DFT results

GGA-PBEsol gives neutral Va_C (site 1 of 5) in rhombohedral CrTi₃ZrC₅ (R3m) (40-atom supercell) (remark: doubtful: the cells may differ in a second way, such as a distortion that only some of them made, so their differences needn't come from the stated change) a density of states within about 0.4 eV of the Fermi energy of 0.363 states/eV per atom.
MS0 gives Cd_Al in monoclinic AlPd₃Pt₄ (C2/m) (1/4 substitution) a density of states within about 0.4 eV of the Fermi energy of 0.944 states/eV per atom.
optB88-vdW predicts that Y3Zr3TaN8 (R-3m) has a density of states within about 0.4 eV of the Fermi energy of 0.161 states/eV per atom.
optPBE-vdW predicts that a neutral In vacancy (9-fold site) in PtIn5 (I4/mcm) (24-atom cell) (remark: doubtful) has a density of states within about 0.4 eV of the Fermi energy of 0.360 states/eV per atom.
GGA-PBEsol predicts that Ni_Pt (12-fold site) in tetragonal Sn₂Pt₅ (P4/mmm) (1/20 substitution) has a density of states within about 0.4 eV of the Fermi energy of 0.311 states/eV per atom.
SG4 gives Ti2V2SiC2 (C2/m) a density of states within about 0.4 eV of the Fermi energy of 0.635 states/eV per atom.
GGA-PBEsol gives orthorhombic Ir₃Co₃Nb₂ (Fmmm) a density of states within about 0.4 eV of the Fermi energy of 0.767 states/eV per atom, a max. Γ phonon freq. (computed cell) of 249.2 1/cm and an alloy formation enthalpy from the Pm3̄m parent compounds NbIr₃ and NbCo₃ of 17.01 meV atom⁻¹.
GGA-PBEsol gives a neutral Cu vacancy (next to 9 Cu and 3 Si) in Cu5Si (P-62m) (36-atom cell) a density of states within about 0.4 eV of the Fermi energy of 0.334 states/eV per atom.
r²SCAN predicts that a neutral Ni vacancy (next to 3 Ge and 3 Ni) in Sr2Ni4GeSi (P-3m1) (32-atom cell) has a density of states within about 0.4 eV of the Fermi energy of 0.560 states/eV per atom.
HSEsol predicts that neutral Ge_Zn in cubic ZnRh₂Ge (Fm3̄m) (32-atom supercell) has a density of states within about 0.4 eV of the Fermi energy of 0.402 states/eV per atom.
r2SCAN+rVV10 gives tetragonal In₃S₄ (I4₁/amd) a density of states within about 0.4 eV of the Fermi energy of 0.319 states/eV per atom.
r²SCAN predicts that a neutral Cu interstitial in InCr4CoSe8 (F-43m) (28-atom cell) has a density of states within about 0.4 eV of the Fermi energy of 0.256 states/eV per atom, a degree of spin polarisation around E_F of 86.37 %, a net spin magnetization integrated over the cell of 20.79 Bohr magnetons and a largest single-site spin moment (m_max) of 3.261 Bohr magnetons.
MS-PBEl predicts that Cr substituting for Ge in Ni2Ge (P63/mmc) (8.33% Cr) has a density of states within about 0.4 eV of the Fermi energy of 0.609 states/eV per atom, a degree of spin polarisation around E_F of 5.31 %, a net spin magnetization integrated over the cell of 3.688 Bohr magnetons and a largest single-site spin moment (m_max) of 2.984 Bohr magnetons.
HSE gives orthorhombic SnCoFeCuGe (Pmma) a density of states within about 0.4 eV of the Fermi energy of 0.227 states/eV per atom, a degree of spin polarisation around E_F of 31.96 % and a largest single-site spin moment (m_max) of 2.792 Bohr magnetons.
r2SCAN+D4 predicts that neutral Zn_Ag in monoclinic Zn₄Ag (C2/m) (30-atom supercell) has a density of states within about 0.4 eV of the Fermi energy of 0.287 states/eV per atom.
SOGGA11 predicts that Cl_S in tetragonal Y₂SiS (I4₁/amd) (6.25% Cl doping) has a density of states within about 0.4 eV of the Fermi energy of 0.218 states/eV per atom.
HSE predicts that P_Se in tetragonal LaCaSe₂ (I4₁/amd) (1/16 substitution) has a density of states within about 0.4 eV of the Fermi energy of 0.306 states/eV per atom.
SG4 gives neutral Sn_Mg (next to 1 Ga, 10 Mg and 1 Sn) in hexagonal SnGaMg₁₄ (P6̄m2) (32-atom supercell) a density of states within about 0.4 eV of the Fermi energy of 0.413 states/eV per atom.
GGA-PBEsol gives a neutral Zn-on-Pd antisite (next to 2 Hf, 4 Pd and 6 Zn) in HfPd6Zn5 (Cmmm) (36-atom cell) a density of states within about 0.4 eV of the Fermi energy of 0.363 states/eV per atom.
SG4 gives a neutral Sn vacancy (site 4 of 6) in Sn3Ge3Si (Cm) (42-atom cell) (remark: doubtful) a density of states within about 0.4 eV of the Fermi energy of 0.200 states/eV per atom.
SCAN predicts that orthorhombic Pd₃PtMg₂ (Cmmm) has a density of states within about 0.4 eV of the Fermi energy of 0.487 states/eV per atom.
HSE gives Y substituting for Sr in Sr2CaAg2 (P4/mbm) (1 in 12) a density of states within about 0.4 eV of the Fermi energy of 0.609 states/eV per atom.
r²SCAN gives BaPt2Al2 (I4/mmm) a density of states within about 0.4 eV of the Fermi energy of 0.442 states/eV per atom.
GGA-PBEsol predicts that Pd_Ni in D019 InNi₃ (1/18 substitution) has a density of states within about 0.4 eV of the Fermi energy of 1.156 states/eV per atom, a degree of spin polarisation around E_F of -19.25 % and a largest single-site spin moment (m_max) of 0.204 Bohr magnetons.